Formula & Space group & Method & Average DOS within approximately ±0.4 eV of the Fermi level [states/eV per atom] \\
\hline
MgY$_{3}$Al$_{2}$ & P4/mmm, tetragonal & DFT-LDA & 0.626 \\